DFT results

Task: estimate the r²SCAN result for monoclinic La8Co3Ni2 (space group C2/m).
Answer: E_f -0.01 eV atom⁻¹

Q: What does r²SCAN give for Sr3Ag8Zn3 (space group C2/m)?
A: The E_f is -0.21 eV atom⁻¹.

Task: estimate the r²SCAN result for monoclinic La3CoIn (space group C2/m).
Answer: E_f -0.24 eV atom⁻¹

Q: What does r²SCAN give for orthorhombic BaSi6 (space group Cmcm)?
A: The E_f is -0.09 eV atom⁻¹.

Q: What does r²SCAN give for monoclinic Ta4NbSn (space group C2/m)?
A: The E_f is -0.02 eV atom⁻¹.

Q: What does r²SCAN give for Y3Ni2Sn4 (space group C2/m)?
A: The E_f is -0.68 eV atom⁻¹.

Task: estimate the r²SCAN result for tetragonal NiPd4Cu4 (space group I4/mmm).
Answer: E_f -0.07 eV atom⁻¹

Task: estimate the r²SCAN result for Y3Ir2Ga9 (space group Immm).
Answer: E_f -0.69 eV atom⁻¹

Task: estimate the r²SCAN result for monoclinic HfZrFe (space group C2/m).
Answer: E_f 0.01 eV atom⁻¹

Task: estimate the r2SCAN+U result for BaPbCu2F8 (space group I422).
Answer: E_f -2.63 eV atom⁻¹

Q: What does r²SCAN give for tetragonal Nb4SiB (space group P4/mcc)?
A: The E_f is -0.61 eV atom⁻¹.

Task: estimate the r²SCAN result for tetragonal CoNi9Zn2 (space group P4/mmm).
Answer: E_f -0.08 eV atom⁻¹